Na5Li4Ta3S12 (space group I-42m) by r²SCAN → high-frequency dielectric constant 3.67, min. optical phonon freq. (Γ point) 32 cm⁻¹, maximum zone-center phonon frequency with LO-TO splitting 451 cm⁻¹, average polar-mode frequency ⟨ω⟩ 179 cm⁻¹
TiNbS6 (space group Pm) by rev-vdW-DF2 → ΔH_f -0.99 eV atom⁻¹
LiCeBr5 (space group I-4) by r2SCAN+rVV10 → calculated energy band gap 1.28 eV
Ba2ZnF6 (space group Fm-3m) by HSE → high-frequency dielectric constant 2.40, min. optical phonon freq. (Γ point) -97 cm⁻¹, maximum zone-center phonon frequency with LO-TO splitting 473 cm⁻¹
CaPb2Br6 (space group Immm) by r²SCAN (remark: without LO-TO splitting) → highest phonon wavenumber at q = 0 (without LO–TO splitting) 138 cm⁻¹
barium metaniobate (space group R3m) by r²SCAN → largest squared coupling factor of the longitudinal thickness mode 32.3 %, piezoelectric charge coefficient d_33 along the direction of its maximum 24.5 pC/N, piezoelectric coefficient e_33 along the direction of its maximum 3.47 C/m², maximum effective transverse piezoelectric coefficient e31,f 1.64 C/m², g_33,max 97.4 mV m/N, maximum energy harvesting figure of merit e31,f²/ε 6.3 GPa
Y2SnSe (space group R-3m) by r²SCAN → ρ_calc 5.70 g cm⁻³, decomposition energy (negative if stable) 33 meV per atom, atomisation energy per atom 4.95 eV atom⁻¹, total density of states (TDOS) at E_F 0.23 per eV per atom
Mn2TlAsSe (space group I4mm) by r2SCAN+rVV10 → maximum local magnetic moment 3.95 μ_B, saturation magnetization 0.00 T, energetic preference for ferromagnetism over the lowest-lying alternative ordering -460.6 meV per magnetic atom